{"formula": "non-crystalline InGaZnO4", "case": "O atom (bonded to 3 In and 1 Zn; 3.08 Å from the defect) at interstitial H (charge +1; as a hydroxyl; nearest metals Ga at 2.3 Å, Zn at 2.6 Å, In at 2.8 Å, In at 2.9 Å and In at 3.0 Å)", "xc": "r2SCAN", "remark": "not checked against measurements; a learned potential made the glass; includes a lasting rearrangement of the glass; without the cell's charged background, about 0.2 eV higher per unit of positive charge; with the core hole its sign may differ", "ΔE_B(O 1s, initial state) with respect to the pristine-film O average [eV]": -0.03, "defect-induced initial-state shift in the O 1s binding energy of the same atom [eV]": 0.01}